First-principles data

| Formula | Symmetry | System | Method | Result |
|---|---|---|---|---|
| Sc2Co3Si(0001) surface | P63/mmc | no spin | DFT (PBEsol) | surface energy σ 2.34 J m-2 |
| Na2HfSiO5 | P21/c | no spin | r2SCAN meta-GGA | cell volume per atom 13.1 Å3/atom |
| CuAlCrO4 | C2/c | start: HSE06 | DFT (HSE06) | bandgap of the HSE06 calculation used as input to G0W0 2.51 eV |
| Y2Zr2O7 | P-1 | - | r2SCAN meta-GGA | B0 174 GPa |